Simulation summary

At the r2SCAN+D3(BJ) level, a neutral Pt antisite on the Zr site in Zr₂PtS₆ (P3̄m1) (simulation box of 36 atoms) shows an average outward displacement of the defect's nearest neighbors of -0.111 angstrom and a largest atomic shift in the host crystal of 0.122 angstrom.
According to r2SCAN, a neutral vacant Ta site (site 1 of 2) in Ta₃Nb₂C₅ (Immm) (simulation box of 50 atoms) has an average outward displacement of the defect's nearest neighbors of 0.051 angstrom and a largest atomic shift in the host crystal of 0.099 angstrom.
At the r2SCAN level, a neutral S antisite on the Ga site in HfGaS (P4/nmm) (simulation box of 48 atoms) shows an average outward displacement of the defect's nearest neighbors of 0.020 angstrom and a largest atomic shift in the host crystal of 0.043 angstrom.
According to HSE06, a neutral vacant Sc site (site 1 of 2) in Sc₂TaNbO₈ (C2) (simulation box of 24 atoms) has an average outward displacement of the defect's nearest neighbors of 0.169 angstrom and a largest atomic shift in the host crystal of 0.462 angstrom.
According to r2SCAN, a neutral Ga antisite on the In site (site 1 of 2) in In₂GaAs₃ (P2₁) (simulation box of 24 atoms) has an average outward displacement of the defect's nearest neighbors of -0.124 angstrom and a largest atomic shift in the host crystal of 0.150 angstrom.
At the r2SCAN+rVV10 level, a neutral vacant Pt site (next to 6 Se) in Sn₂Pt₂S₃Se₅ (P3m1) (simulation box of 48 atoms) shows an average outward displacement of the defect's nearest neighbors of -0.172 angstrom and a largest atomic shift in the host crystal of 0.335 angstrom.
At the r2SCAN level, a neutral vacant Sb site in Ca₂MnSbO₆ (C2/m) (simulation box of 40 atoms) (remark: not the ground state) shows an average outward displacement of the defect's nearest neighbors of 0.224 angstrom and a largest atomic shift in the host crystal of 0.589 angstrom.
According to r2SCAN, a neutral Se-on-C antisite in Zr4SnC2Se (P-6m2) (32-atom cell) has an average outward displacement of the defect's nearest neighbors of 0.212 angstrom and a largest atomic shift in the host crystal of 0.219 angstrom.
According to r2SCAN, a neutral Nb vacancy in Ti4NbN4 (I4/m) (36-atom cell) has an average outward displacement of the defect's nearest neighbors of 0.026 angstrom and a largest atomic shift in the host crystal of 0.085 angstrom.
At the r2SCAN level, a neutral vacant Li site in antifluorite lithium sulphide (Fm3̄m) (simulation box of 48 atoms) shows an average outward displacement of the defect's nearest neighbors of 0.122 angstrom and a largest atomic shift in the host crystal of 0.177 angstrom.
At the r2SCAN level, a neutral vacant W site in Ti₂WAl (Fm3̄m) (simulation box of 32 atoms) shows an average outward displacement of the defect's nearest neighbors of -0.060 angstrom and a largest atomic shift in the host crystal of 0.082 angstrom.
At the r2SCAN level, a neutral Ge-on-Ir antisite in Ca3Ir4Ge4 (I-43m) (33-atom cell) shows an average outward displacement of the defect's nearest neighbors of 0.183 angstrom and a largest atomic shift in the host crystal of 0.353 angstrom.